Compound; Symmetry; System; Theory; Result
orthorhombic CsBaSr2Ge4; Pmmn; -; r²SCAN; bulk elastic modulus 28 GPa
CuBe2GaTe4; Pmn21; (110) surface; r²SCAN+rVV10; specific surface energy 0.44 J/m2
orthorhombic LiYGe; Pnma; -; r²SCAN; average volume per atom 20.0 Å³ per atom
La2WMoSb2O12; P21; -; r²SCAN; average volume per atom 15.1 Å³ per atom
orthorhombic RbCuHfSeS2; Cmcm; -; DD-r²SCANH with spin-orbit coupling; calculated energy band gap 1.60 eV
orthorhombic Y4RhSe3; Cmmm; -; r²SCAN; enthalpy of formation -1.72 eV/atom
CaSn3O7; P-1; -; r²SCAN; total magnetic moment per atom 0.00 μB per atom
monoclinic Sm2Ru2Sn; C2/c; -; r²SCAN; bulk elastic modulus 102 GPa
monoclinic K3GdBr6; P2_1/c; -; r²SCAN; average volume per atom 36.4 Å³ per atom
(110) monoclinic HgScAlSiO6 surface; C2; -; r²SCAN; specific surface energy 1.00 J/m2
monoclinic InSbTe4; P2/m; -; r²SCAN+rVV10; total magnetic moment per atom 0.00 μB per atom
(100) orthorhombic InTiMo2O6 surface; Amm2; -; r²SCAN; WF 5.22 eV
tetragonal Y2AlThN4H; I4/mcm; -; HSE06; "calculated minimum direct energy gap 3.22 eV; calculated Eg (with SOC) 3.02 eV"
trigonal Nb4Pb2C3; P-3m1; -; r²SCAN; average volume per atom 16.5 Å³ per atom
monoclinic AlNbS2I5; C2/m; hydrogen interstitial (H_i); the study of a defect (r²SCAN+rVV10, against HSE06's band edges); formation energy of the defect with the Fermi level at mid-gap, under growth conditions that favour it 1.13 eV
(331) cubic Ra2RuH6 surface; Fm-3m; -; r²SCAN+rVV10; specific surface energy 0.65 J/m2